DFT results

Calculations on the 12 non-hydroxyl O atoms (those within 4 Å of the defect) at interstitial H (charge -1; as a hydroxyl; nearest metals Zn at 2.5 Å, Ga at 2.5 Å, Ga at 2.6 Å, Zn at 2.9 Å and Ga at 3.1 Å) in amorphous In-Ga-Zn oxide (In:Ga:Zn = 1:2:1) with r2SCAN (remark: not checked against measurements; a learned potential made the glass; it may ionize in a larger cell; metals trap two of the electrons, and in HSE06 such forms are almost never as stable as charge +1; includes a lasting rearrangement of the glass; without the cell's charged background, about 0.2 eV higher per unit of positive charge) yield an initial-state ⟨EB(defect) − EB(no defect)⟩ for the O 1s level of the same atoms of -0.32 eV.

With r2SCAN, we obtain for the 11 non-hydroxyl O atoms (those within 4 Å of the defect) at interstitial H (charge +1; as a hydroxyl; nearest metals Ga at 2.4 Å, Zn at 2.4 Å, Zn at 2.7 Å, In at 3.0 Å and In at 3.2 Å) in amorphous mixed oxide of indium, gallium and zinc in the atomic proportions 3:1:1 (remark: not checked against measurements; a learned potential made the glass; without the cell's charged background, about 0.2 eV higher per unit of positive charge) an initial-state ⟨EB(defect) − EB(no defect)⟩ for the O 1s level of the same atoms of 0.17 eV.

Calculations on the 21 O atoms (those within 4 Å of the defect) at an O vacancy with one H 3.5 Å away (charge -1; as H on metal; the missing O was bonded to 3 In and 1 Ga; the metals nearest to the vacant site are In at 1.6 Å, In at 1.8 Å, In at 2.2 Å, Zn at 3.5 Å and Ga at 3.6 Å) in amorphous InGaZnO4 with r2SCAN (remark: not checked against measurements; a learned potential made the glass; metals trap two of the electrons, and in HSE06 such forms are almost never as stable as charge +1; without the cell's charged background, about 0.2 eV higher per unit of positive charge) yield an initial-state ⟨EB(defect) − EB(no defect)⟩ for the O 1s level of the same atoms of -0.03 eV.

Calculations on the 12 O atoms (those within 4 Å of the defect) at an O vacancy (charge 0; the missing O was bonded to 2 Ga and 1 Zn; nearest metals Ga at 1.5 Å, Zn at 1.8 Å, In at 2.5 Å, Ga at 3.0 Å and Zn at 3.2 Å) in amorphous In-Ga-Zn oxide (In:Ga:Zn = 2:3:1) with r2SCAN (remark: not checked against measurements; a learned potential made the glass) yield an initial-state ⟨EB(defect) − EB(no defect)⟩ for the O 1s level of the same atoms of -0.12 eV.

With r2SCAN, we obtain for the 11 O atoms (those within 4 Å of the defect) at interstitial H (charge -1; as H on metal; nearest metals In at 1.8 Å, Ga at 2.5 Å, Ga at 2.7 Å, Ga at 2.9 Å and Ga at 3.0 Å) in amorphous InGaO_x (In/Ga = 1/5) (remark: not checked against measurements; a learned potential made the glass; usually not the lowest form at this charge; without the cell's charged background, about 0.2 eV higher per unit of positive charge) an initial-state ⟨EB(defect) − EB(no defect)⟩ for the O 1s level of the same atoms of -0.13 eV.

Calculations on the 12 non-hydroxyl O atoms (those within 4 Å of the defect) at interstitial H (charge +1; as a hydroxyl; nearest metals Ga at 2.4 Å, Zn at 2.6 Å, Zn at 2.6 Å, Ga at 2.8 Å and Zn at 3.1 Å) in amorphous mixed oxide of indium, gallium and zinc in the atomic proportions 1:3:6 with r2SCAN (remark: not checked against measurements; a learned potential made the glass; without the cell's charged background, about 0.2 eV higher per unit of positive charge) yield an initial-state ⟨EB(defect) − EB(no defect)⟩ for the O 1s level of the same atoms of 0.09 eV.

With r2SCAN, we obtain for the 14 O atoms (those within 4 Å of the defect) at an O vacancy holding one H (charge -1; as H on metal; the missing O was bonded to 1 Ga and 3 Zn; nearest metals Zn at 1.7 Å, Zn at 1.9 Å, Ga at 2.2 Å, Zn at 2.6 Å and Ga at 3.2 Å) in amorphous Ga-Zn oxide (Ga:Zn = 1:1) (remark: not checked against measurements; a learned potential made the glass; metals trap two of the electrons; without the cell's charged background, about 0.2 eV higher per unit of positive charge) an initial-state ⟨EB(defect) − EB(no defect)⟩ for the O 1s level of the same atoms of -0.25 eV.

With r2SCAN, we obtain for the 12 O atoms (those within 4 Å of the defect) at an O vacancy (charge +2; the missing O was bonded to 2 In and 2 Ga; nearest metals Ga at 2.3 Å, In at 2.3 Å, Ga at 2.4 Å, In at 2.6 Å and Ga at 3.4 Å) in amorphous InGaO_x (In/Ga = 3/1) (remark: not checked against measurements; a learned potential made the glass; includes a lasting rearrangement of the glass; without the cell's charged background, about 0.2 eV higher per unit of positive charge) an initial-state ⟨EB(defect) − EB(no defect)⟩ for the O 1s level of the same atoms of 0.35 eV.

Calculations on the 16 O atoms (those within 4 Å of the defect) at an O vacancy holding one H (charge -1; as H on metal; the missing O was bonded to 3 Ga; nearest metals Ga at 1.5 Å, Ga at 1.7 Å, Ga at 2.0 Å, Ga at 3.1 Å and Ga at 3.3 Å) in amorphous Ga2O3 with r2SCAN (remark: not checked against measurements; a learned potential made the glass; metals trap two of the electrons; without the cell's charged background, about 0.2 eV higher per unit of positive charge) yield an initial-state ⟨EB(defect) − EB(no defect)⟩ for the O 1s level of the same atoms of -0.16 eV.

With r2SCAN, we obtain for the 12 non-hydroxyl O atoms (those within 4 Å of the defect) at interstitial H (charge +1; as a hydroxyl; nearest metals Zn at 2.3 Å, Zn at 2.5 Å, In at 2.7 Å, In at 2.7 Å and In at 2.7 Å) in amorphous InZnO_x (In/Zn = 1/2) (remark: not checked against measurements; a learned potential made the glass; without the cell's charged background, about 0.2 eV higher per unit of positive charge) an initial-state ⟨EB(defect) − EB(no defect)⟩ for the O 1s level of the same atoms of 0.16 eV.

With r2SCAN, we obtain for the 12 O atoms (those within 4 Å of the defect) at an O vacancy (charge +2; the missing O was bonded to 4 In; nearest metals In at 2.4 Å, In at 2.4 Å, In at 2.5 Å, In at 2.6 Å and Zn at 3.7 Å) in amorphous InZnO_x (In/Zn = 5/1) (remark: not checked against measurements; a learned potential made the glass; without the cell's charged background, about 0.2 eV higher per unit of positive charge) an initial-state ⟨EB(defect) − EB(no defect)⟩ for the O 1s level of the same atoms of 0.33 eV.

With r2SCAN, we obtain for the 14 O atoms (those within 4 Å of the defect) at an O vacancy (charge +2; the missing O was bonded to 3 In and 1 Zn; nearest metals In at 2.1 Å, In at 2.4 Å, In at 2.7 Å, Zn at 2.8 Å and Zn at 3.4 Å) in amorphous mixed oxide of indium, gallium and zinc in the atomic proportions 2:1:3 (remark: not checked against measurements; a learned potential made the glass; includes a lasting rearrangement of the glass; without the cell's charged background, about 0.2 eV higher per unit of positive charge) an initial-state ⟨EB(defect) − EB(no defect)⟩ for the O 1s level of the same atoms of 0.09 eV.

Calculations on the 13 O atoms (those within 4 Å of the defect) at an O vacancy (charge 0; the missing O was bonded to 1 In and 2 Zn; nearest metals Zn at 1.7 Å, In at 1.8 Å, Zn at 2.4 Å, In at 3.5 Å and In at 3.5 Å) in amorphous InZnO_x (In/Zn = 2/1) with r2SCAN (remark: not checked against measurements; a learned potential made the glass; includes a lasting rearrangement of the glass) yield an initial-state ⟨EB(defect) − EB(no defect)⟩ for the O 1s level of the same atoms of 0.06 eV.

With r2SCAN, we obtain for the 12 O atoms (those within 4 Å of the defect) at an O vacancy holding one H (charge +1; as H on metal; the missing O was bonded to 3 In and 1 Ga; nearest metals In at 2.1 Å, In at 2.3 Å, In at 2.3 Å, Ga at 2.4 Å and Ga at 3.7 Å) in amorphous mixed oxide of indium, gallium and zinc in the atomic proportions 3:2:1 (remark: not checked against measurements; a learned potential made the glass; without the cell's charged background, about 0.2 eV higher per unit of positive charge) an initial-state ⟨EB(defect) − EB(no defect)⟩ for the O 1s level of the same atoms of 0.03 eV.

With r2SCAN, we obtain for the 15 O atoms (those within 4 Å of the defect) at an O vacancy holding one H (charge -1; as H on metal; the missing O was bonded to 2 Ga and 1 Zn; nearest metals Ga at 1.6 Å, Ga at 1.6 Å, Zn at 2.3 Å, Ga at 2.9 Å and Ga at 3.1 Å) in amorphous GaZnO_x (Ga/Zn = 5/1) (remark: not checked against measurements; a learned potential made the glass; metals trap two of the electrons; without the cell's charged background, about 0.2 eV higher per unit of positive charge) an initial-state ⟨EB(defect) − EB(no defect)⟩ for the O 1s level of the same atoms of -0.19 eV.

With r2SCAN, we obtain for the 9 non-hydroxyl O atoms (those within 4 Å of the defect) at interstitial H (charge -1; as a hydroxyl; nearest metals In at 2.5 Å, Zn at 2.5 Å, Zn at 2.6 Å, Zn at 2.6 Å and Zn at 2.7 Å) in amorphous InZnO_x (In/Zn = 1/3) (remark: not checked against measurements; a learned potential made the glass; it may ionize in a larger cell; metals trap two of the electrons, and in HSE06 such forms are almost never as stable as charge +1; includes a lasting rearrangement of the glass; without the cell's charged background, about 0.2 eV higher per unit of positive charge) an initial-state ⟨EB(defect) − EB(no defect)⟩ for the O 1s level of the same atoms of -0.10 eV.